DFT results

With GGA-PBEsol, we obtain for strontium hafnium tin oxide (Sr2HfSnO6) in P4/m a hole mass (harmonic mean over directions) of 1.134 m_e.

Calculations on ordered CdS0.1Se0.9 in Cm with GGA-PBEsol yield a hole mass (harmonic mean over directions) of 0.145 m_e.

Calculations on lead tin titanium oxide (Pb3SnTi2O9) in P4/mmm with GGA-PBEsol (remark: doubtful) yield a hole mass (harmonic mean over directions) of 0.464 m_e.

With GGA-PBEsol, we obtain for scandium thallium sulfide (ScTlS2) in P6_3/mmc (+5.4% [0001]/[1-100] shear strain) a hole mass (harmonic mean over directions) of 0.304 m_e, an energy relative to the unstrained cell of 5.962 meV/atom and a shear stress of 1.535 GPa.

With revPBE, we obtain for SnSiO4 in C2 (remark: doubtful) a hole mass (harmonic mean over directions) of 6.551 m_e.

Calculations on ordered PbHf0.5Ti0.5O3 in P4/mmm with DFT-LDA yield a hole mass (harmonic mean over directions) of 0.431 m_e.

Calculations on Rb2KFeF6 in Fm-3m with MS2 (remark: doubtful) yield a hole mass (harmonic mean over directions) of 3.285 m_e.

Calculations on cubic perovskite BaZrO3 (under biaxial strain of -3% in the (001) plane) with AM05 (remark: doubtful) yield a hole mass (harmonic mean over directions) of 1.171 m_e.

Calculations on calcium iodide (CaI2) in Pnnm with GGA-PBEsol yield a hole mass (harmonic mean over directions) of 0.641 m_e.

Calculations on ordered W0.75Mo0.25S2 in Imm2 (ε_[100] = -2%, uniaxial) with vdW-DF-cx yield a hole mass (harmonic mean over directions) of 0.687 m_e.

With TPSS, we obtain for GeSiO4 in P21 a hole mass (harmonic mean over directions) of 2.916 m_e.

With GGA-PBE, we obtain for Sc2InAlN4 in Pmmm (+1.5% biaxial strain in the (001) plane, other dimensions held) a hole mass (harmonic mean over directions) of 0.305 m_e, an energy relative to the unstrained cell of 7.042 meV/atom and a mean in-plane stress, positive in tension of 6.763 GPa.